crystal, symmetry, theory, result
C13H16O3Si, Cc, r2SCAN+rVV10, ΔE(VB1–VB2) 0.00 eV
hexagonal SrPdPt3B, "P6/mmm, no. 191", r²SCAN, DOS at the Fermi level 0.38 per eV per atom
hexagonal Y2Ru3Ga, "P6_3/mmc, no. 194", r²SCAN, Y 4d orbital occupancy per atom 2.1; normalized first moment of the occupied Y 4d projected density of states about EF -2.17 eV; Ru 4d orbital occupancy per atom 7.3; normalized first moment of the occupied Ru 4d projected density of states about EF -2.33 eV; Ga 4s orbital occupancy per atom 1.1; normalized first moment of the occupied Ga 4s projected density of states about EF -7.12 eV
triclinic C13H13N4O7P, "P-1, no. 2", r2SCAN+rVV10, minimum P–O interatomic distance 1.47 angstrom